Compound; Case; Functional; Remark; log10 of the net rate per site in s⁻¹ at 150 °C, ignoring competing reactions; log10 of the net rate per site in s⁻¹ at 250 °C, ignoring competing reactions; log10 of the net rate per site in s⁻¹ at 350 °C, ignoring competing reactions
amorphous SiO2 surface with an OH density of 4.1 nm⁻²; "reaction O-H* + Ru(PhEt)(Et-chd) → O-Ru(PhEt)(Et-chd·H)* (Ru(PhEt)(Et-chd) = (1-ethyl-1,4-cyclohexadiene)(ethylbenzene)ruthenium) at a full inhibitor layer of butylphosphonic acid (bound by BuPO3H2 + OH* → PC4H10O3* + H2O; 3.4 per nm²), surface cell area 1.45 nm², p = 10 Pa"; transition-state theory on HSE06-D3(BJ)//r2SCAN+rVV10; "not checked against measurements; a structure isn't fully relaxed; from a constrained structure, not a true saddle; one patch of a glass that a learned potential made; the final products' energy is unknown; the slab has a lower form; with estimated vibrations"; -73.1; -59.6; -50.3